Calculated properties

- BaTa2As2O11 (R-3m), As-site Ge (Ge_As), 25% Ge substitution: HSE (remark: doubtful: the cell's symmetry or starting geometry may have kept it from a lower structure) largest atomic spin magnetic moment 0.631 μ_B
- CuHfP2 (P4/nmm), (100) facet, 10.6 Å slab: GGA-PBEsol surface formation energy 1.54 J m⁻²
- Sc2Se3 (Fddd), (001) facet, 5.7 Å slab: HSE surface formation energy 0.50 J m⁻²
- Ti2Rh9Cu (P4/mmm), neutral H at an interstitial site (H_i), 48 atoms per supercell, pure elements as reference: GGA-PBEsol ΔE_f -0.26 eV
- TaMoSe4 (Cm), 2D slab, 2 ML: HSE12s+SOC (remark: doubtful: this k-mesh is coarse for a metal) electron affinity (EA) 5.40 eV
- La2Au3ZnGa4 (P-4m2): AM05 density of states within about 0.4 eV of the Fermi energy 0.472 states/eV per atom
- La2GaAl7 (P-4m2), Tl substituting for Al (site 3 of 5), 14.3% Tl: HSE density of states within about 0.4 eV of the Fermi energy 0.424 states/eV per atom
- AlBiS2 (P2/c): WC density of states within about 0.2 eV of the Fermi energy 0.101 states/eV per atom